Simulation summary

compound  symmetry  method  result
LiTlO  R-3m  r2SCAN+rVV10 shifted to the HSE06 gap  refractive index at long wavelengths 2.72; electronic permittivity 7.39; refractive index at 589 nm 3.24; birefringence at long wavelengths 0.214; birefringence at 589 nm 0.475; onset of direct absorption at 1 per μm 2.43 eV
Ac4CuO7  C2/m  r2SCAN shifted to the HSE06 gap  refractive index at long wavelengths 2.11; electronic permittivity 4.45; refractive index at 589 nm 2.24; birefringence at long wavelengths 0.412; birefringence at 589 nm 0.661; onset of direct absorption at 1 per μm 3.15 eV
AcScO3  Imma  r2SCAN shifted to the HSE06 gap  refractive index at long wavelengths 2.05; electronic permittivity 4.19; refractive index at 589 nm 2.08; birefringence at long wavelengths 0.030; birefringence at 589 nm 0.031; Abbe number 44
C20H30N8O8  P-1  r2SCAN+rVV10 shifted to the HSE06 gap  refractive index at long wavelengths 1.71; electronic permittivity 2.94; refractive index at 589 nm 1.77; birefringence at long wavelengths 0.315; birefringence at 589 nm 0.384; Abbe number 16
Ba2Sb4SiS10  P42/mbc  r2SCAN+rVV10 shifted to the HSE06 gap  refractive index at long wavelengths 2.71; electronic permittivity 7.32; refractive index at 589 nm 2.97; birefringence at long wavelengths 0.109; birefringence at 589 nm 0.148; onset of direct absorption at 1 per μm 2.60 eV
Sn4SiSe6  Cc  r2SCAN+rVV10 shifted to the HSE06 gap  refractive index at long wavelengths 3.26; electronic permittivity 10.6; refractive index at 589 nm 3.77; birefringence at long wavelengths 0.632; birefringence at 589 nm 0.531; onset of direct absorption at 1 per μm 1.61 eV
BaPTe3  P2_1/c  r2SCAN+rVV10 shifted to the HSE06 gap  refractive index at long wavelengths 2.89; electronic permittivity 8.36; refractive index at 589 nm 3.69; birefringence at long wavelengths 0.124; birefringence at 589 nm 0.404; onset of direct absorption at 1 per μm 1.95 eV
bismuth metaphosphate  C222_1  r2SCAN shifted to the HSE06 gap+SOC  refractive index at long wavelengths 1.73; electronic permittivity 3.00; refractive index at 589 nm 1.76; birefringence at long wavelengths 0.011; birefringence at 589 nm 0.010; Abbe number 41